Simulation summary

According to DD-r2SCAN, the complex formed by a native carbon interstitial and a sulfur atom occupying a carbon lattice site (Cᵢ–S_C) in 4H-SiC (space group No. 186) (on the hexagonal site of C, net spin 0 μB at charge 0 and 1 μB at charge -1) (remark: it has rearranged away from the named sites; such values missed their lab check) has a lattice relaxation energy in charge state 0, starting from the relaxed structure of charge state -1 of 0.55 eV, a HR factor, q = 0, starting at the q = -1 geometry of 9.0, an effective phonon energy ħΩ in charge state 0, along the 0/-1 configuration coordinate of 55 meV, an effective phonon energy ħΩ in charge state -1, along the 0/-1 configuration coordinate of 55 meV and a PL FWHM (0 K, hole capture, initial charge -1) of 0.44 eV.

At the r2SCAN level, a native nitrogen interstitial (Nᵢ) in 2H-AlN (net spin 1 μB at charge -2 and 0 μB at charge -3) (remark: one charge is never the lowest (negative U); such values missed their lab check) shows a lattice relaxation energy in charge state -2, starting from the relaxed structure of charge state -3 of 1.31 eV, a HR factor, q = -2, starting at the q = -3 geometry of 24, an effective phonon energy ħΩ in charge state -2, along the -2/-3 configuration coordinate of 50 meV, a lattice relaxation energy in charge state -3, starting from the relaxed structure of charge state -2 of 1.70 eV, a HR factor, q = -3, starting at the q = -2 geometry of 26 and an effective phonon energy ħΩ in charge state -3, along the -2/-3 configuration coordinate of 63 meV.

At the DD-r2SCAN level, Ir on Zr's site in monoclinic ZrO2 (space group P21/c) (net spin 3 μB at charge +2 and 2 μB at charge +1) (remark: the spin is unsure; such values missed their lab check) shows a lattice relaxation energy in charge state +2, starting from the relaxed structure of charge state +1 of 0.84 eV, a HR factor, q = +2, starting at the q = +1 geometry of 16, an effective phonon energy ħΩ in charge state +2, along the +2/+1 configuration coordinate of 44 meV, a lattice relaxation energy in charge state +1, starting from the relaxed structure of charge state +2 of 0.89 eV, a HR factor, q = +1, starting at the q = +2 geometry of 18 and an effective phonon energy ħΩ in charge state +1, along the +2/+1 configuration coordinate of 42 meV.

According to DD-r2SCAN, an arsenic atom occupying an aluminum lattice site (As_Al) in α-Al₂O₃ (net spin 0 μB at charge +2 and 1 μB at charge +1) (remark: one charge is never the lowest (negative U); such values missed their lab check) has a lattice relaxation energy in charge state +2, starting from the relaxed structure of charge state +1 of 2.18 eV, a HR factor, q = +2, starting at the q = +1 geometry of 27, an effective phonon energy ħΩ in charge state +2, along the +2/+1 configuration coordinate of 76 meV, a lattice relaxation energy in charge state +1, starting from the relaxed structure of charge state +2 of 2.32 eV, a HR factor, q = +1, starting at the q = +2 geometry of 31 and an effective phonon energy ħΩ in charge state +1, along the +2/+1 configuration coordinate of 71 meV.

According to DD-r2SCAN, the complex formed by oxygen at an interstitial site and a hafnium atom occupying a silicon lattice site (Oᵢ–Hf_Si) in β-Si₃N₄ (space group No. 176) (net spin 0 μB at charge 0 and 1 μB at charge -1) (remark: a lower electronic state was found; one charge is never the lowest (negative U); such values missed their lab check) has a lattice relaxation energy in charge state 0, starting from the relaxed structure of charge state -1 of 2.85 eV and a lattice relaxation energy in charge state -1, starting from the relaxed structure of charge state 0 of 3.10 eV.

According to HSE06, the complex formed by an oxygen vacancy and a silicon atom occupying a hafnium lattice site (V_O–Si_Hf) in m-HfO₂ (on the O site with 3 Hf neighbours at a mean 2.08 Å, net spin 0 μB at charge -2 and 1 μB at charge -3, in a metastable form at charge -2) (remark: it has rearranged away from the named sites; one charge is never the lowest (negative U); from an extrapolated curve; such values missed their lab check) has a lattice relaxation energy in charge state -3, starting from the relaxed structure of charge state -2 of 1.53 eV and a HR factor, q = -3, starting at the q = -2 geometry of 43.

At the HISS level, an iron atom occupying a hafnium lattice site (Fe_Hf) in HfZrO₄ (space group No. 7) (net spin 4 μB at charge +2 and 5 μB at charge +1, in a metastable form at charge +1) (remark: the same atoms are lower as another defect; a lower electronic state was found; such values missed their lab check) shows a lattice relaxation energy in charge state +2, starting from the relaxed structure of charge state +1 of 0.93 eV, a HR factor, q = +2, starting at the q = +1 geometry of 22, an effective phonon energy ħΩ in charge state +2, along the +2/+1 configuration coordinate of 35 meV, a lattice relaxation energy in charge state +1, starting from the relaxed structure of charge state +2 of 1.58 eV, a HR factor, q = +1, starting at the q = +2 geometry of 37 and an effective phonon energy ħΩ in charge state +1, along the +2/+1 configuration coordinate of 38 meV.

At the HSE06 level, the complex formed by selenium at a substitutional site and gallium at a substitutional site (Se_Si–Ga_Si) in diamond cubic Si (space group No. 227) (net spin 0 μB at charge +1 and 1 μB at charge 0) (remark: such values missed their lab check) shows a lattice relaxation energy in charge state +1, starting from the relaxed structure of charge state 0 of 0.04 eV, a HR factor, q = +1, starting at the q = 0 geometry of 1.9, an effective phonon energy ħΩ in charge state +1, along the +1/0 configuration coordinate of 21 meV, a lattice relaxation energy in charge state 0, starting from the relaxed structure of charge state +1 of 0.04 eV, a HR factor, q = 0, starting at the q = +1 geometry of 1.8 and an effective phonon energy ħΩ in charge state 0, along the +1/0 configuration coordinate of 20 meV.

At the HISS level, the complex formed by hydrogen at an interstitial site and a carbon atom occupying an oxygen lattice site (Hᵢ–C_O) in beta-Ga₂O₃ (space group No. 12) (on the O site with 3 Ga neighbours at a mean 1.91 Å, net spin 0 μB at charge +1 and 1 μB at charge 0, in a metastable form at charge +1) (remark: a lower electronic state was found; one charge is never the lowest (negative U); from an extrapolated curve; such values missed their lab check) shows a lattice relaxation energy in charge state 0, starting from the relaxed structure of charge state +1 of 4.21 eV.

According to r2SCAN, fluorine at an interstitial site (Fᵢ) in α-quartz SiO₂ (space group No. 154) (net spin 0 μB at charge +1 and 1 μB at charge 0, in a metastable form at charge +1) (remark: the same atoms are lower as another defect; one charge would lose its carrier to a band; from an extrapolated curve; such values missed their lab check) has a lattice relaxation energy in charge state +1, starting from the relaxed structure of charge state 0 of 1.98 eV.